Calculated properties

BaSrCa2 (Cmcm) was studied in r²SCAN (remark: metallic, and in good metals electrons carry most of the heat), where its B/G equals 1.64, its P-wave velocity VP equals 3.12 km/s, its S-wave velocity VS equals 1.81 km/s, its average sound velocity equals 2.01 km/s, its θ_Debye equals 160 K and its minimum lattice thermal conductivity equals 0.27 W/m·K.
TaW4Mo5 (P4/mmm) was studied in r²SCAN (remark: metallic, and in good metals electrons carry most of the heat), where its B/G equals 2.11, its P-wave velocity VP equals 5.65 km/s, its S-wave velocity VS equals 3.05 km/s, its average sound velocity equals 3.40 km/s, its θ_Debye equals 402 K and its minimum lattice thermal conductivity equals 1.0 W/m·K.